Calculated properties

At the BEEF-vdW level, W6ZrB7 [C2/c] (well-separated dopants) (remark: doubtful: it includes the strain energy of another functional's geometry) shows an interaction energy of the pair (negative for attraction) of 0.032 eV. At the PBEsol level, Al4BaSeS6 [P1] (mid pair) (remark: doubtful: the reference from which the result counts may be unsound) shows an interaction energy of the pair (negative for attraction) of -0.017 eV. At the HSE06 level, PdCo9B4P2 [Cmme] (mid pair) (remark: doubtful: it includes the strain energy of another functional's geometry) shows an interaction energy of the pair (negative for attraction) of -0.007 eV. At the MACE-MPA-0+D3(BJ) (machine-learned potential) level, SbSe11Cl6 [Cm] (well-separated dopants) (remark: doubtful: the cells may differ in a second way, such as a distortion that only some of them made, so their differences needn't come from the stated change) shows an interaction energy of the pair (negative for attraction) of -0.521 eV. According to r2SCAN, Mo2Ta2SSe6I [Cm] (well-separated dopants) (remark: doubtful: it includes the strain energy of another functional's geometry) has an interaction energy of the pair (negative for attraction) of 0.183 eV. According to HSE06, Al7Mn8As [Cmmm] (mid pair) (remark: doubtful: it includes the strain energy of another functional's geometry) has an interaction energy of the pair (negative for attraction) of -0.005 eV. According to PET-MAD-S 1.6+D3(BJ) (machine-learned potential), Mg2Cd4Hg2AsTe7 [P1] (middle pair) has an interaction energy of the pair (negative for attraction) of 0.272 eV. According to PBEsol, Rb9BaCu2Sb4 [P1] (middle pair) (remark: doubtful: the reference from which the result counts may be unsound) has an interaction energy of the pair (negative for attraction) of -0.624 eV. According to r2SCAN+SOC, GaZn7Ag3Sr3 [P1] (well-separated dopants) (remark: doubtful: it includes the strain energy of another functional's geometry) has an interaction energy of the pair (negative for attraction) of 0.037 eV. According to B3PW91, Al5B20C2N23 [P1] (close dopant pair) (remark: doubtful: it includes the strain energy of another functional's geometry) has an interaction energy of the pair (negative for attraction) of -2.353 eV. According to WC, Au2TaZr7C4As2 [Cm] (well-separated dopants) (remark: doubtful: it includes the strain energy of another functional's geometry) has an interaction energy of the pair (negative for attraction) of 0.001 eV. According to r2SCAN+rVV10, GaCd4P7 [P1] (mid pair) (remark: doubtful: it includes the strain energy of another functional's geometry) has an interaction energy of the pair (negative for attraction) of -0.219 eV.